DFT results

β-Si3N4(0001) with surface densities of 6.0 nm⁻² for NH2 and 6.0 nm⁻² for NH, band of the antisymmetric Mo-Cl stretch of Cl bonded to Mo (mixed with the skeletal bend at Mo bonded to three Cl and two N; skeletal bend at Si bonded to four N; one mode per cell) at the reacting site after the step N-MoCl4* + NH3 → N-MoCl3(NH2)* + HCl (earlier: MoCl5 binds at N-H and loses Cl as HCl; one surface proton had also moved), in-plane cell area of 1.5 nm² by PBEsol (remark: such values missed their lab check in r2SCAN+rVV10; the product may have lower forms; less sure, as it couples to atoms that were held) -> harmonic wavenumber 323 cm⁻¹
Si-I, N interstitial defect paired with a substitutional Bi impurity, charge +2, Cs symmetry, local vibrational mode: the 2nd highest of 3 by HSE06 at r2SCAN's lattice -> harmonic mode frequency ω (64-site supercell, Brillouin zone sampled at one point) 876 cm⁻¹
SiO2(101) (α-cristobalite, 4.9 single silanols/nm²), band of the O-H stretch of OH bonded to Hf (the 3rd highest in wavenumber of 3 such; one mode per cell) at the reacting site before the step Hf-O-H* + ZrCl4 → Hf-O-ZrCl3* + HCl (earlier: HfCl4 binds at O-H and loses Cl as HCl, then H2O replaces the grafted group's Cl with OH, releasing HCl (three times)), in-plane cell area of 1.6 nm² by PBEsol (remark: such values missed their lab check in r2SCAN+rVV10) -> harmonic wavenumber 3709 cm⁻¹
corundum (Al2O3), Al-site La paired with O-site C, charge 0, C1 symmetry, local vibrational mode: the highest of 2 by PBEsol at r2SCAN's lattice (remark: its lab check passed, but had no case like this) -> harmonic wavenumber 979 cm⁻¹
monoclinic HfO2, Hf-site Y paired with O-site N, charge +4, at a 3-fold site of O, C1 symmetry, local vibrational mode: the highest of 3, mainly a stretch of O-N by r2SCAN (remark: its lab check passed, but had no case like this) -> harmonic wavenumber 1339 cm⁻¹, harmonic frequency ω with nitrogen-15 substituted for the defect's nitrogen-14 atom 1314 cm⁻¹, ¹⁸O-labelled mode wavenumber in the harmonic approximation (label replacing one ¹⁶O at 1.25 Å from the N of the defect) 1308 cm⁻¹
wurtzite ZnO (P63mc), Cu on Zn's site next to F on O's site, charge +1, Cs symmetry, local vibrational mode: the highest of 2, in a phonon gap by r2SCAN (remark: its lab check passed, but had no case like this) -> harmonic wavenumber 295 cm⁻¹
clean Ru(0001), band of the umbrella of CH3 bonded to N (mixed with the antisymmetric deformation of CH3 bonded to N; 7 modes per cell) at the reacting site after the step Hf(NMe2)4 → Hf(NMe2)3* + NMe2*, in-plane cell area of 1.0 nm² by PBEsol (remark: such values missed their lab check in r2SCAN+rVV10; the product may have lower forms) -> mean harmonic wavenumber weighted by IR intensity 1369 cm⁻¹
diamond-cubic Ge (Fd-3m), H interstitial defect paired with a substitutional B impurity, at the measured lattice, charge 0, C3v symmetry, local vibrational mode: the highest of 4, mainly a stretch of B-H by HSE06 (remark: rough, as the stretch pulls hard on its neighbours) -> harmonic mode frequency ω (64-site supercell, Brillouin zone sampled at one point) 1964 cm⁻¹